Calculated properties

| Formula | Symmetry | Case | Theory | Remark | Result |
|---|---|---|---|---|---|
| B2 PdCu | - | Zr_Pd, substituted fraction x = 1/16 | HSE12s | - | DOS near EF (about ±0.4 eV) 0.207 states/eV per atom |
| Te3As4 | R-3m | - | optB86b-vdW | doubtful | DOS near EF (about ±0.4 eV) 0.241 states/eV per atom |
| Ta5Si3 | Fmmm | - | MS0 | - | DOS near EF (about ±0.4 eV) 0.358 states/eV per atom |
| Co8PdS8 | I4/mmm | - | r2SCAN meta-GGA | - | DOS near EF (about ±0.4 eV) 0.483 states/eV per atom |
| CuAg2Sn3Sb3 | R3 | - | rVV10 | doubtful: it relaxed to a cell whose proportions differ from the given one's by over 8% | DOS near EF (about ±0.4 eV) 0.485 states/eV per atom; frequency of the highest optical mode at Γ in the computed cell 180.8 1/cm; CuSnSb–AgSnSb mixing energy (P3m1 endmembers as reference) 13.3 meV per atom |
| Sc4Au3In | R-3m | neutral Sc-on-Au antisite (8-fold site), 32-atom cell | HSE03 | - | DOS near EF (about ±0.4 eV) 0.645 states/eV per atom |
| MnCr2TeO8 | Cmmm | - | r2SCAN+rVV10 | not the ground state | DOS near EF (about ±0.4 eV) 0.198 states/eV per atom; maximum local spin moment 2.906 μ_B |
| Cu2Ni3Ge2 | R-3m | neutral C interstitial, 28-atom cell | r2SCAN+rVV10 | - | DOS near EF (about ±0.4 eV) 0.410 states/eV per atom |
| MgCr5Se8 | I-4m2 | Mo_Cr (4-fold site), substituted fraction x = 1/10 | SOGGA | doubtful: the average over energy may be far from the value at the Fermi level itself, and can even change the other way | DOS near EF (about ±0.4 eV) 0.348 states/eV per atom; spin polarization near the Fermi level 66.57 % |
| ScTiRh | P4/nmm | - | HSE06 hybrid DFT | - | DOS near EF (about ±0.4 eV) 0.509 states/eV per atom |
| U3Cu4Ge4 | C2/m | Ga_Ge (6-fold site), substituted fraction x = 1/12 | PBEsol+SOC | - | DOS near EF (about ±0.4 eV) 1.508 states/eV per atom; total spin magnetic moment of the cell 17.99 μ_B; maximum local spin moment 1.845 μ_B; maximum absolute local orbital moment 2.291 μ_B |
| MoNiAl10 | R-3 | Rh_Ni, substituted fraction x = 1/4 | HSEsol | - | DOS near EF (about ±0.4 eV) 0.373 states/eV per atom |
| Ca3HfPd4 | P4/mmm | Zr substituting for Hf, 1 in 4 | DFT-LDA | doubtful | DOS near EF (about ±0.4 eV) 0.514 states/eV per atom |
| La6Bi2AsTe3 | P-1 | - | DFT (PBEsol) | - | DOS near EF (about ±0.4 eV) 0.464 states/eV per atom |
| Zr3CoNiSi3 | Amm2 | - | HSE06 hybrid DFT | - | DOS near EF (about ±0.4 eV) 0.424 states/eV per atom |
| Ti2Cu3Si | P6_3/mmc | - | DFT (PBEsol) | - | DOS near EF (about ±0.4 eV) 0.781 states/eV per atom; spin polarization near the Fermi level 9.52 %; G_Hill 91.43 GPa; VRH Young's modulus 231.3 GPa; elastic stiffness constant C11 288.1 GPa; elastic stiffness constant C12 107.3 GPa |